First-principles data

formula, space group, functional, result
Sr2Ir2AlSi, P4mm, r²SCAN, ω_p 3.26 eV; √⟨v_F²⟩ 4.56 ×10⁵ m/s; electrical resistivity times electron MFP 21.7 ×10⁻¹⁶ Ω m²; minimum plasma frequency 3.23 eV; largest principal plasma frequency 3.32 eV; ρ × λ (best axis) 21.6 ×10⁻¹⁶ Ω m²
La5B2N6, C2/m, r²SCAN, ω_p 1.92 eV; √⟨v_F²⟩ 4.87 ×10⁵ m/s; electrical resistivity times electron MFP 66.0 ×10⁻¹⁶ Ω m²; minimum plasma frequency 1.11 eV; largest principal plasma frequency 2.62 eV; ρ × λ (best axis) 35.5 ×10⁻¹⁶ Ω m²
Mo1 V2 Zn1, P4/mmm, r²SCAN, ω_p 2.93 eV; √⟨v_F²⟩ 3.75 ×10⁵ m/s; electrical resistivity times electron MFP 22.9 ×10⁻¹⁶ Ω m²; minimum plasma frequency 2.60 eV; largest principal plasma frequency 3.08 eV; ρ × λ (best axis) 19.9 ×10⁻¹⁶ Ω m²
Pd1 Pt1 Rh2, P4mm, r²SCAN, ω_p 6.59 eV; √⟨v_F²⟩ 3.97 ×10⁵ m/s; electrical resistivity times electron MFP 5.14 ×10⁻¹⁶ Ω m²; minimum plasma frequency 5.91 eV; largest principal plasma frequency 6.91 eV; ρ × λ (best axis) 4.63 ×10⁻¹⁶ Ω m²
Ir1 La6 S5, C2/m, r2SCAN+rVV10, ω_p 1.97 eV; √⟨v_F²⟩ 2.50 ×10⁵ m/s; electrical resistivity times electron MFP 33.5 ×10⁻¹⁶ Ω m²; minimum plasma frequency 1.86 eV; largest principal plasma frequency 2.16 eV; ρ × λ (best axis) 28.6 ×10⁻¹⁶ Ω m²
Nb5 Pd1 Rh4, P4/mmm, r²SCAN, ω_p 6.33 eV; √⟨v_F²⟩ 5.53 ×10⁵ m/s; electrical resistivity times electron MFP 7.15 ×10⁻¹⁶ Ω m²; minimum plasma frequency 5.34 eV; largest principal plasma frequency 6.78 eV; ρ × λ (best axis) 6.28 ×10⁻¹⁶ Ω m²
VRu3, Pmm2, r²SCAN, ω_p 5.44 eV; √⟨v_F²⟩ 4.22 ×10⁵ m/s; electrical resistivity times electron MFP 7.84 ×10⁻¹⁶ Ω m²; minimum plasma frequency 4.66 eV; largest principal plasma frequency 6.30 eV; ρ × λ (best axis) 5.74 ×10⁻¹⁶ Ω m²
Ag5 Au1 Te3, C2/c, r²SCAN, ω_p 0.85 eV; √⟨v_F²⟩ 3.92 ×10⁵ m/s; electrical resistivity times electron MFP 279 ×10⁻¹⁶ Ω m²; minimum plasma frequency 0.77 eV; largest principal plasma frequency 0.93 eV; ρ × λ (best axis) 247 ×10⁻¹⁶ Ω m²
Cu5 Ni1 Zn2, Pbam, r²SCAN, ω_p 5.88 eV; √⟨v_F²⟩ 6.47 ×10⁵ m/s; electrical resistivity times electron MFP 9.81 ×10⁻¹⁶ Ω m²; minimum plasma frequency 5.33 eV; largest principal plasma frequency 6.46 eV; ρ × λ (best axis) 8.65 ×10⁻¹⁶ Ω m²
Hg (mercury), Cmmm, r²SCAN, ω_p 7.37 eV; √⟨v_F²⟩ 14.1 ×10⁵ m/s; electrical resistivity times electron MFP 13.0 ×10⁻¹⁶ Ω m²; minimum plasma frequency 6.96 eV; largest principal plasma frequency 8.08 eV; ρ × λ (best axis) 10.8 ×10⁻¹⁶ Ω m²
Ag1 La1 Pd1 Zn1, R3m, r²SCAN, ω_p 4.61 eV; √⟨v_F²⟩ 5.69 ×10⁵ m/s; electrical resistivity times electron MFP 14.6 ×10⁻¹⁶ Ω m²; minimum plasma frequency 3.14 eV; largest principal plasma frequency 5.19 eV; ρ × λ (best axis) 12.0 ×10⁻¹⁶ Ω m²
LaYNiCu, F-43m, r²SCAN, ω_p 4.55 eV; √⟨v_F²⟩ 4.66 ×10⁵ m/s; electrical resistivity times electron MFP 11.8 ×10⁻¹⁶ Ω m²
Ga1 Mn1 Rh1 Ru1, F-43m, r²SCAN, ω_p 3.53 eV; √⟨v_F²⟩ 3.58 ×10⁵ m/s; electrical resistivity times electron MFP 15.1 ×10⁻¹⁶ Ω m²
Ag4 Ga2 Zn5, C2/m, r²SCAN, ω_p 6.85 eV; √⟨v_F²⟩ 10.9 ×10⁵ m/s; electrical resistivity times electron MFP 12.1 ×10⁻¹⁶ Ω m²; minimum plasma frequency 6.69 eV; largest principal plasma frequency 7.14 eV; ρ × λ (best axis) 11.8 ×10⁻¹⁶ Ω m²
NiPdPt4, P4/mmm, r²SCAN, ω_p 6.86 eV; √⟨v_F²⟩ 4.94 ×10⁵ m/s; electrical resistivity times electron MFP 6.14 ×10⁻¹⁶ Ω m²; minimum plasma frequency 6.12 eV; largest principal plasma frequency 7.20 eV; ρ × λ (best axis) 5.67 ×10⁻¹⁶ Ω m²
HfNiZn2, Cmcm, r²SCAN, ω_p 4.45 eV; √⟨v_F²⟩ 5.36 ×10⁵ m/s; electrical resistivity times electron MFP 13.9 ×10⁻¹⁶ Ω m²; minimum plasma frequency 1.90 eV; largest principal plasma frequency 5.48 eV; ρ × λ (best axis) 9.68 ×10⁻¹⁶ Ω m²